* Ga₄In₃P₅As₂ in #8, Sn substitutional on In (site 3 of 3), 16.7% Sn doping: PBE lattice parameter along the a axis 17.84 Å, b lattice parameter 4.093 Å, unit cell dimension c 10.02 Å, avg. dopant–NN distance (4 neighbors) 2.626 Å, relative change in volume per atom 1.198 %
* Ga₃TiN₄ in #221, neutral N self-interstitial, 32-atom supercell, elemental reference states: PBE defect formation energy 1.9 eV
* NbTiHfN₃ in #44, (010) face, slab thickness = 8.7 Å: LDA (remark: doubtful: it includes the strain energy of another functional's geometry) specific surface energy 1.9 J/m²
* TlBaSiH in #156, (112̄0) face, slab thickness = 9.0 Å: PET-MAD-S 1.6 (machine-learned potential) specific surface energy 0.7 J/m²
* Al₂PAs in #166: MACE-MPA-0 (machine-learned potential) atomic volume 17 Å^3/atom
* rock-salt AgCl in #225, (001) face, slab thickness = 11.2 Å: HSE06 E_vac − E_VBM 6.6 eV; vs expt.: AgCl (Fm-3m): ionisation energy = 6 eV (photoemission threshold)
* LuYLa₂O₆ in #156, (112̄0) face, slab thickness = 7.5 Å: PBEsol electron affinity χ 1.3 eV
* Ir₂RuSc₃P₃ in #38: vdW-DF-C09 density of states within about 0.4 eV of the Fermi energy 0.463 states/eV per atom
* Ir₃LaGe₂ in #191, neutral Ir vacancy, 36-atom supercell, elemental reference states: PBEsol defect formation energy 1.5 eV
* Cu₂NbTi in #10, (001) face, slab thickness = 8.8 Å: PBEsol average nearest-neighbor distance ⟨dNN⟩ 2.636 Å, slab thickness d between the centres of the outermost atoms 6.589 Å, shortest interatomic distance 2.616 Å
* hcp Re in #194, (112̄0) face, slab thickness = 9.7 Å: PBE average nearest-neighbor distance ⟨dNN⟩ 2.584 Å, slab thickness d between the centres of the outermost atoms 8.009 Å, shortest interatomic distance 2.537 Å
* AlKF₄ in #119, (100) face, slab thickness = 14.6 Å: r2SCAN+rVV10 specific surface energy 0.3 J/m²